Computed values

AM05 predicts that a silicon-for-aluminum substitution (Si_Al) in PtZn₂Al (P6₃/mmc, No. 194) (site fraction 1/8) (remark: doubtful: it includes the strain energy of another functional's geometry) has a ΔE_sub of 0.27 eV.